mBEEF predicts that Hf2WAl3 intermetallic (R-3m, #166) has a density of states within about 0.2 eV of the Fermi level of 0.620 states/eV per atom.
SG4 predicts that NiBi2 intermetallic (C2/m, #12) (at 0.5 GPa) has a density of states within about 0.2 eV of the Fermi level of 0.445 states/eV per atom.
LDA predicts that MoRuAu intermetallic (I4mm, #107) has a density of states within about 0.2 eV of the Fermi level of 0.884 states/eV per atom and a mean Fermi velocity of 2.404 10⁵ m/s.
rVV10 gives gallium tin selenide (GaSnSe3) (P-31m, #162) (+1.5% biaxial strain in the (0001) plane, other dimensions held) a density of states within about 0.2 eV of the Fermi level of 0.126 states/eV per atom, an energy relative to the unstrained cell of 4.438 meV/atom and a mean in-plane stress, positive in tension of 1.669 GPa.
LDA gives TiAg2 intermetallic (Cmcm, #63) (remark: not the ground state) a density of states within about 0.2 eV of the Fermi level of 0.689 states/eV per atom, a spin polarisation near the Fermi level of 0.21 % and a largest spin moment on one atom of 0.337 μB.
OFR2 predicts that Nb3Au2 intermetallic (I4/mmm, #139) has a density of states within about 0.2 eV of the Fermi level of 0.679 states/eV per atom.
LDA gives Rh2ZnIn intermetallic (P4/mmm, #123) a density of states within about 0.2 eV of the Fermi level of 0.314 states/eV per atom and a mean Fermi velocity of 6.186 10⁵ m/s.
OFR2 predicts that Ta2Cu intermetallic (P2_1/m, #11) has a density of states within about 0.2 eV of the Fermi level of 0.942 states/eV per atom.
HISS predicts that MgNi2Ga intermetallic (P4/mmm, #123) (on the lattice of MgPd2Ga) (remark: doubtful: it relaxed to a cell whose proportions differ from the given one's by over 8%) has a density of states within about 0.2 eV of the Fermi level of 0.208 states/eV per atom, a spin polarisation near the Fermi level of -5.39 % and a largest spin moment on one atom of 0.784 μB.
r2SCAN predicts that SrCu2GeP (I4mm, #107) (on the lattice of SrPd2GeP) has a density of states within about 0.2 eV of the Fermi level of 0.262 states/eV per atom, a Drude plasma energy (mean over directions) of 4.366 eV, a Drude plasma energy (in the basal plane) of 4.498 eV, a Drude plasma energy (along c) of 4.088 eV, a resistivity times mean free path, ρλ (mean over directions) of 19.04 10⁻¹⁶ Ω m² and a resistivity times mean free path, ρλ (in the basal plane) of 18.54 10⁻¹⁶ Ω m².
HSE06 predicts that trigonal BaSi2 (P-3m1, #164) (+5.4% shear strain between [0001] and [1-100]) has a density of states within about 0.2 eV of the Fermi level of 0.205 states/eV per atom, a mean Fermi velocity of 6.231 10⁵ m/s, an energy relative to the unstrained cell of 11.78 meV/atom and a shear stress of 2.696 GPa.
SOGGA predicts that NiCuAl intermetallic (Imma, #74) has a density of states within about 0.2 eV of the Fermi level of 0.485 states/eV per atom.
HSE06+D3(BJ) gives TaBrCl (P3m1) a density of states within about 0.2 eV of the Fermi level of 0.316 states/eV per atom, a mean Fermi velocity of 6.656 10⁵ m/s, an elastic constant C11 of 109.2 GPa, an elastic constant C12 of 152.1 GPa, an elastic constant C13 of 18.20 GPa and an elastic constant C33 of 67.93 GPa.
HSE06 predicts that ordered Hf0.75Ti0.25N (P4/mmm, #123) has a density of states within about 0.2 eV of the Fermi level of 0.319 states/eV per atom.
LDA (VWN) gives Ti3In intermetallic (I4/mmm, #139) (+1% uniaxial strain along [001]) a density of states within about 0.2 eV of the Fermi level of 1.013 states/eV per atom and a mean Fermi velocity of 2.343 10⁵ m/s.
WC gives MgRuSn (Pmmm) a density of states within about 0.2 eV of the Fermi level of 0.471 states/eV per atom and a mean Fermi velocity of 6.456 10⁵ m/s.
rev-vdW-DF2 predicts that indium titanium carbide (InTi2C) (R3m, #160) (on the lattice of MgTi2C) has a density of states within about 0.2 eV of the Fermi level of 0.397 states/eV per atom and a mean Fermi velocity of 3.610 10⁵ m/s.
AM05 predicts that orthorhombic VIr (+1.2% uniaxial strain along [010]) has a density of states within about 0.2 eV of the Fermi level of 0.693 states/eV per atom and a mean Fermi velocity of 2.598 10⁵ m/s.
optB88-vdW+SOC predicts that TiCo4Ag3 intermetallic (I4/mmm, #139) has a density of states within about 0.2 eV of the Fermi level of 1.152 states/eV per atom, a largest spin moment on one atom of 1.291 μB and a largest orbital moment on one atom, in size of 0.094 μB.
PBEsol gives SrAg4P2 (R-3m) a density of states within about 0.2 eV of the Fermi level of 0.122 states/eV per atom, a shear modulus (Hill average) of 24.86 GPa, a Young's modulus (Hill average) of 67.44 GPa, an elastic constant C11 of 142.4 GPa, an elastic constant C12 of 75.55 GPa and an elastic constant C13 of 45.53 GPa.
HSE06 gives Sr2Si3Al (P-6m2, #187) (on the lattice of Sr2Ga3Al) (remark: doubtful) a density of states within about 0.2 eV of the Fermi level of 0.420 states/eV per atom.
LDA gives Ba2LiCu (P4/mmm) a density of states within about 0.2 eV of the Fermi level of 0.934 states/eV per atom.
r2SCAN gives TiMoAl (P63/mmc) (on the lattice of TiNbAl) a density of states within about 0.2 eV of the Fermi level of 0.561 states/eV per atom, a Drude plasma energy (mean over directions) of 3.908 eV, a Drude plasma energy (in the basal plane) of 4.179 eV, a Drude plasma energy (along c) of 3.298 eV, a resistivity times mean free path, ρλ (mean over directions) of 14.26 10⁻¹⁶ Ω m² and a resistivity times mean free path, ρλ (in the basal plane) of 12.87 10⁻¹⁶ Ω m².
r2SCAN gives Ti2VSi3 (Amm2) (+0.8% biaxial strain in the (100) plane) a density of states within about 0.2 eV of the Fermi level of 0.578 states/eV per atom, an energy relative to the unstrained cell of 1.113 meV/atom and a mean in-plane stress, positive in tension of 1.472 GPa.